DFT results

When a sheet of Ca2PbI6 [P-31m] (1 layer) is calculated with MACE-MPA-0+D3(BJ) (machine-learned potential), the energy of cleavage is 0.18 J m-2. We ran r²SCAN on phosphorus-site germanium (next to 1 Al and 3 Ga) in Ga2Al3N3P2 [R3m] (1 of 8 replaced) and found that its substitution energy is 1.71 eV.